* single F-for-O substitution in an amorphous oxide with cation composition In:Ga:Zn = 1:1:4, site mean: HSE06 (remark: a learned potential made the glass; not checked against measurements; the sites that gave a value needn't be typical) Fermi level, counted upwards from the conduction band minimum, at which the ion takes two electrons and parts into a neutral O vacancy and a distant ion (charge +1) 0.54 eV
* the gas-phase oxidative addition Rh(Me-amd)(CO)2 + Si2H6 → Rh(Me-amd)(SiH3)2(CO)2, Me-amd: N,N'-dimethylacetamidinate: r2SCAN-D4//ωB97X-D3(BJ) (remark: the same calculation in ωB97M-V missed its lab check on transition metals' reaction enthalpies) H(products) − H(reactants) at 298 K -58.8 kJ mol⁻¹
* bare TiO2 anatase (101) surface, C atom (bonded to 3 H and Si; one of 2 alike) of intact adsorbed SiMe2(NMe2)2, θ = 0.86 nm⁻²: HSE06 ΔSCF on r2SCAN+rVV10 geometries (remark: not checked against measurements) ΔBE(C 1s) relative to C bonded to 3 H and 1 Si in Me2Si(NMe2)2(g) 0.27 eV
* atomic N adsorbed on bare zinc-blende ZnS(110), θ = 0.82 nm⁻²: r2SCAN+rVV10 (remark: a bond of the surface opens) surface deformation energy 2.22 eV, ΔE_int of the deformed adsorbate and slab -4.37 eV, nonlocal dispersion contribution to the adsorption energy -0.08 eV, ΔZPE of adsorption 0.09 eV, harmonic wavenumber of the highest-frequency adsorbate mode 883 1/cm
* slab of orthorhombic Hf0.5Zr0.5O2 between the (001) faces of two tungsten electrodes, O atom (bonded to 1 Hf at 2.04 Å and 2 Zr at 2.15 to 2.16 Å; 3.3 Å from the defect's centre; 3.6 Å into the orthorhombic Hf0.5Zr0.5O2 from the electrode's outer plane that the polarization points towards) at an O vacancy (2.0 Å into the orthorhombic Hf0.5Zr0.5O2 from the electrode's outer plane that the polarization points towards) in a stack: LAK ΔSCF on r2SCAN geometries (remark: atoms' shifts narrowly missed their lab check; one small model of the interface; the shift's zero is unsure by a few tenths of an eV) chemical shift of the O 1s line relative to its mean in defect-free orthorhombic Hf0.5Zr0.5O2 3 to 5.5 Å from the metal -0.34 eV
* the aqueous cleavage of the B-N bond of B(NH2)2-NHB(NH2)2 (a cluster model of boron nitride) by water, 3 further explicit waters, in pure water, associative path: ωB97M-V/SMD//B3LYP-D4 (remark: this method missed its lab check; in ωB97M-V/SMD it lies below a neighboring minimum, so is no barrier from that side) ΔG of TS2 vs. separated reactants (H transfer, 25 °C) 46.6 kJ mol⁻¹, G(TS3, H transfer) − G(isolated reactants) at 25 °C 46.4 kJ mol⁻¹
* atomic H adsorbed on Rh(111) precovered with 1.3 hfac per nm², 1.57 nm² cell, hfac: hexafluoroacetylacetonate: RPBE//rev-vdW-DF2 (remark: the same calculation in rev-vdW-DF2 missed its lab check on clean surfaces) H2(g)-referenced formation energy -0.36 eV
* reaction Ru(C6H6)(chd)* → Ru(cyclo[CH2CHCHCHCHCH])(C6H6)* + H* on Ru(10-15) precovered with 5.9 O per nm², 1.69 nm² cell, chd: 1,3-cyclohexadiene: r2SCAN+rVV10//rev-vdW-DF2 (remark: the same calculation in rev-vdW-DF2 missed its lab check on clean surfaces' barriers; the barrier may be far too high, as the path may not begin at the reactant's lowest pose; the layer rearranges into a higher form than its reference, and a lower one may exist; the search may have missed a lower arrangement of the layer; the barrier may be too low, as DFT didn't follow the whole path) apparent activation energy relative to the gas-phase reactant -3.03 eV
* gaseous TiF3(OH), name: trifluoro(hydroxo)titanium: binary-encounter-Bethe (BEB) theory on G0W0 levels//ωB97X-D3(BJ) (remark: not checked against measurements) maximum total EI cross section 8.62 Å², electron energy at the ionization cross section maximum 111 eV
* c-BN, H–H defect pair (H_i–H_i), charge +1, spin 1/2, about C3v symmetry, nucleus: H with 1 B at 1.31 Å, part of the defect and with the most spin: HSE06 (remark: this charge is never the stable one) isotropic ¹H HFCC a_iso 885 MHz, ¹H dipolar hyperfine coupling T (A∥ = a_iso + 2T) 28.0 MHz, Voronoi atomic spin population ρ 0.337 electrons, net s-electron spin within the atom's projector augmented-wave sphere 0.219 electrons, p-orbital spin population in the atom's PAW sphere 0.014 electrons
* α-cristobalite SiO2(101) surface with 4.9 single silanol groups per nm², Cl atom (in Cl3V; bonded to V; accepting an H bond from O; one of 2 alike) of the adsorbed product of the step O-H* + VCl4 → O-VCl3* + HCl, θ = 0.61 nm⁻²: PBEsol ΔSCF on r2SCAN+rVV10 geometries (remark: its lab check passed, but had no case like this; the product may have lower forms) BE(Cl 2p3/2) relative to E_vac of the surface prior to adsorption (single-line experimental calibration) 204.61 eV
* V-doped InGaZnO4 (R3m, 11.1% of Zn sites substituted, 1.4×10²¹ cm⁻³), Ga and Zn on separate crystal planes, periodically arranged neutral dopants, cell fixed to the undoped r2SCAN one, spin-orbit interaction omitted: LAK on r2SCAN geometries (remark: not checked against measurements) Fermi level position above the conduction band edge of the undoped host in the rigid-band approximation (RBA) at the same electron count 1.309 eV, density of states at the Fermi energy for a rigid-band model of the pristine host with equal electron density 2.1e+21 per eV per cm³
* the aqueous cleavage of the Si-O bond of Si(OH)F2-OSiH3 (a cluster model of SiO2) by HF, 1 further explicit water, etchant at 1 mol/L, associative path: ωB97M-V/SMD//B3LYP-D4 (remark: this method missed its lab check) electronic energy of the reactant complex relative to the isolated reactants -22.0 kJ mol⁻¹, electronic energy ΔE of transition state 1 (hydrogen transfer and Si–F bond formation) referenced to the free reactants -10.2 kJ mol⁻¹, Eel(INT1, adduct) − Eel(separated reactants) -17.6 kJ mol⁻¹, electronic energy of TS2 (H transfer) relative to the separated reactants -12.3 kJ mol⁻¹, electronic energy of the addition intermediate Int2 relative to the separated-reactant asymptote -40.8 kJ mol⁻¹, ΔE_elec of the third TS (2 H transfers) relative to the isolated reactants -6.4 kJ mol⁻¹
* monoclinic WO3 (P21/c), Br atom occupying an O lattice site (BrO), Wyckoff position 4e, coordinated by 2 W at 1.97 Å on average: r2SCAN with HSE06 band edges (remark: a charge may not be stable; a further charge may be stable; this method missed its lab check) most positive thermodynamically stable charge state 5 e
* zinc-blende SiGe (F-43m), interstitial Co atom (Co_i), ordered alloy, 0 charge state, S = 3/2, approximately Td symmetry: PBEsol on HSE06 geometries (remark: not a gapped ground state in this method) sum of Co atomic spin populations 1.51 electrons, sum of Ge atomic spin populations 0.47 electrons, sum of Si atomic spin populations 1.02 electrons
* W(110)-(2×1)-O surface, 0.5 ML O in threefold hollows, band of the W-O stretch of O bonded to Hf and three W (mixed with the Hf-O stretch of O bonded to Hf and three W; Hf-O stretch of O bonded to Hf and two W; the highest in wavenumber of 3 such; one mode per cell) at the reacting site after the step HfCl4 → HfCl3* + Cl*, computational cell 1.1 nm² in area: rev-vdW-DF2 (remark: not checked against measurements; the product may have lower forms) per-cell infrared absorption intensity for light polarized normal to the surface 0.2 km/mol
* reaction 2 Ni(iPr-dad)2(g) + 9/2 [AlH(CH3)2]2(g) → Ni2Al3(s) + 6 AlH2(CH3)(g) + 12 CH3CCH(g) + 8 HCN(g) + 41/2 H2(g), iPr-dad: 1,4-diisopropyl-1,4-diazabutadiene: ωB97M(2) with measured sublimation enthalpies and rev-vdW-DF2's formation energy of the solid (remark: the same calculation in ωB97M-V missed its lab check) enthalpy change of the reaction at 298 K 42.62 eV
* gaseous Cu(C2H4), name: (ethylene)copper: binary-encounter-Bethe (BEB) theory on G0W0 levels//ωB97X-D3(BJ) (remark: not checked against measurements) Maxwellian electron-impact ionization rate coefficient at Te = 2 eV 1.5e-15 m³/s, Maxwellian electron-impact ionization rate coefficient at Te = 3 eV 6.5e-15 m³/s, Maxwellian electron-impact ionization rate coefficient at Te = 5 eV 2.5e-14 m³/s, Maxwellian electron-impact ionization rate coefficient at Te = 10 eV 9.2e-14 m³/s
* clean Pt(111), Cl atom (in ClH2Si; bonded to Si, and to Pt of the surface) of the adsorbed product of the step SiH2Cl2 → SiH2Cl* + Cl*, θ = 0.94 nm⁻²: r2SCAN ΔSCF on r2SCAN+rVV10 geometries (remark: its lab check passed, but had no case like this; the program warned about the relaxation's electronic state; the product may have lower forms) Cl 2p3/2 core-level binding energy (CLBE, Fermi-level reference, aligned to one measured peak) 198.63 eV
* HfZrO4 (Pc), Zn on Hf's site, net spin 1 μB at charge -1 and 0 μB at charge -2: HISS (remark: one charge is never the lowest (negative U)) mass-weighted structural difference ΔQ = (Σ mi ΔR_i²)^½ between charge states -1 and -2 3.29 amu^½ Å, largest atomic displacement between the -1 and -2 charge states 0.25 angstrom
* baddeleyite-type HfO2, Ir atom occupying a Hf lattice site (IrHf), charge +2, spin 3/2, about C1 symmetry, nucleus: O with 1 Ir at 1.95 Å and 3 Hf at 2.28 to 2.57 Å, 1.95 Å from the atom with the most spin: HSE06 (remark: the ground state is unsure) ¹⁷O isotropic hyperfine coupling constant -6.79 MHz, ¹⁷O dipolar hyperfine coupling T (A∥ = a_iso + 2T) 6.55 MHz, ¹⁷O quadrupole coupling constant -4.66 MHz, quadrupolar asymmetry parameter ηQ 0.48, Voronoi atomic spin population ρ 0.222 electrons, net s-electron spin within the atom's projector augmented-wave sphere 0.004 electrons
* cyclo[CCHCHCHCH] adsorbed on Si-terminated MnP-type RhSi(011) (axes b < a < c) precovered with 12.6 Si per nm², slab area 1.58 × 10⁻¹⁴ cm² per cell: rev-vdW-DF2 (remark: the surface itself rearranges; the search may have missed a lower arrangement of the layer) nearest-neighbour C_ads–Si_surf distance 1.87 angstrom, longest C–C bond in the adsorbed species 1.50 angstrom, longest C–H bond in the adsorbed species 1.10 angstrom
* clean Cu(100), ordered monolayer of the alkyne C12H5F17 (R-C≡CH → RCC* + ½ H2, R = 1H,1H,2H,2H-perfluorodecyl), 1-molecule cell, 3.16 molecules/nm²: rev-vdW-DF2 (remark: this kind of calculation missed its lab check; such changes were mostly too negative) WF shift vs. uncoated substrate 0.10 eV
* cubic Al4Sb3As (P-43m), interstitial Ta atom (Ta_i), ordered phase of the alloy: HSE06 (remark: a lower state may be missing; spin-orbit coupling matters here, and is left out; less sure for a partly filled d or f shell; this method missed its lab check) charge-state transition level (2+/+) referenced to the VBM 0.81 eV, charge-state transition level (2+/+) under the CBM 0.62 eV, charge-state transition level (+/0) referenced to the VBM 1.20 eV, charge-state transition level (+/0) under the CBM 0.22 eV
* cubic TiN (Fm-3m), adsorbed Cl* on the (100) facet, (501) vicinal without reconstruction, 10.5 Å wide terraces separated by steps running along [010], Cl–Cl spacing 8.4 Å parallel to the steps: r2SCAN+rVV10 on rescaled PBEsol geometries (remark: this method missed its lab check) terrace-to-step segregation energy (lowest-energy site on each, positive for enrichment at steps) 0.92 eV, change in step line energy upon Cl segregation from the terrace to the step edge -109 meV/Å, base-10 logarithm of the occupation of the most favourable step site relative to the most favourable terrace site (dilute Boltzmann approximation, 25 °C) 15.5, base-10 logarithm of the occupation of the most favourable step site relative to the most favourable terrace site (dilute Boltzmann approximation, 200 °C) 9.8, base-10 logarithm of the occupation of the most favourable step site relative to the most favourable terrace site (dilute Boltzmann approximation, 400 °C) 6.9
* α-Al2O3 (R-3c), La on Al's site next to a vacancy of O, charge +1, spin 1/2, about C1 symmetry, nucleus: O with 4 Al at 1.85 to 1.98 Å, 1.95 Å from the atom with the most spin: HSE06 p-orbital spin population in the atom's PAW sphere 0.033 electrons
* gas-phase dissociative ionization e⁻ + SeCl(NEt2) → Se(NEt2)⁺ + Cl + 2 e⁻: ωB97M-V//ωB97X-D3(BJ) (remark: not checked against measurements) Eth (thermochemical, 0 K) 10.06 eV
* initial complex formed between Ta(CH3)3Cl2 and GeH2 in the gas phase en route to the insertion product Ta(GeH2Cl)(CH3)3Cl, spin multiplicity 1: ωB97M-V//ωB97X-D3(BJ) (remark: not checked against measurements) H − H(separated reactants) at 298 K -104.7 kJ mol⁻¹
* monoclinic ZnGaInO4 (P2/m), interstitial N atom (N_i), Ga and Zn ordered in rows, charge 0, spin 1/2, about Cs symmetry, nucleus: O with 1 N at 1.34 Å and 2 In at 2.15 Å, 1.34 Å from the atom with the most spin: PBEsol on HSE06 geometries ¹⁷O isotropic hyperfine coupling constant -8.26 MHz, ¹⁷O dipolar hyperfine coupling T (A∥ = a_iso + 2T) -35.4 MHz, Voronoi atomic spin population ρ 0.201 electrons
* polar o-ZrO2 with 6.25% of the cations replaced by Sr and 3.12% of the O sites left vacant as compensation, epitaxially strained to the (001) plane of the polar phase at 0% biaxial strain, in its own lowest-energy orientation, single Zr30Sr2O62 SQS: r²SCAN (remark: not checked against measurements) short lattice constant of the pseudocubic cell 5.079 angstrom, middle pseudocubic lattice parameter 5.149 angstrom, longest pseudocubic axis 5.310 angstrom
* orthorhombic Si2CN4 (Aea2), Y atom occupying a C lattice site (YC): HSE06 Y–N nearest-neighbour bond length for charge +3 2.31 angstrom, displacement of Y from the lattice site in charge state +3 2.26 angstrom, Y–N nearest-neighbour bond length for charge +2 2.18 angstrom, displacement of Y from the lattice site in charge state +2 2.44 angstrom, Y–N nearest-neighbour bond length for charge +1 2.14 angstrom, displacement of Y from the lattice site in charge state +1 2.33 angstrom
* diamond cubic Si (Fd-3m), Bi on Si's site next to interstitial Si, net spin 0 μB at charge +1 and 1 μB at charge 0, in a metastable form at charge 0: HISS mass-weighted structural difference ΔQ = (Σ mi ΔR_i²)^½ between charge states +1 and 0 1.24 amu^½ Å, largest atomic displacement between the +1 and 0 charge states 0.09 angstrom